amorphous InGaZnO4, O atom (bonded to 1 In and 2 Ga; 3.00 Å from the defect) at interstitial H (charge -1; as a hydroxyl; nearest metals Ga at 2.5 Å, Zn at 2.7 Å, In at 3.0 Å, In at 3.2 Å and Zn at 3.6 Å) / DFT-r2SCAN (remark: not checked against measurements; a learned potential made the glass; metals trap two of the electrons, and in HSE06 such forms are almost never as stable as charge +1; includes a lasting rearrangement of the glass; without the cell's charged background, about 0.2 eV higher per unit of positive charge; with the core hole its sign may differ) / initial-state O 1s binding-energy shift (relative to its element's mean in the defect-free film): 0.51 eV / initial-state O 1s binding-energy shift (relative to the same atom without the defect): 0.03 eV
a-InGaZnO (In:Ga:Zn = 1:3:2), O atom (neighbours Ga at 1.83 Å (which has 4 O), Ga at 1.84 Å (5 O), Zn at 1.98 Å (4 O); 3.17 Å from the defect) at an O vacancy holding one H (charge +1; as H on metal; the missing O was bonded to 1 In and 2 Ga; nearest metals Ga at 1.8 Å, In at 2.1 Å, Ga at 2.8 Å, Ga at 3.2 Å and Ga at 3.2 Å) / DFT-r2SCAN (remark: not checked against measurements; a learned potential made the glass; without the cell's charged background, about 0.2 eV higher per unit of positive charge; with the core hole its sign may differ) / initial-state O 1s binding-energy shift (relative to its element's mean in the defect-free film): 0.04 eV / initial-state O 1s binding-energy shift (relative to the same atom without the defect): -0.32 eV
a-InGaZnO (In:Ga:Zn = 3:1:1), O atom (bonded to 3 In and 1 Ga; 3.17 Å from the defect) at an O vacancy holding one H (charge +1; as H on metal; the missing O was bonded to 2 In and 1 Zn; nearest metals In at 1.8 Å, Zn at 1.9 Å, In at 2.1 Å, In at 3.3 Å and Zn at 3.4 Å) / DFT-r2SCAN (remark: not checked against measurements; a learned potential made the glass; includes a lasting rearrangement of the glass; without the cell's charged background, about 0.2 eV higher per unit of positive charge; with the core hole its sign may differ) / initial-state O 1s binding-energy shift (relative to its element's mean in the defect-free film): -0.02 eV / initial-state O 1s binding-energy shift (relative to the same atom without the defect): 0.13 eV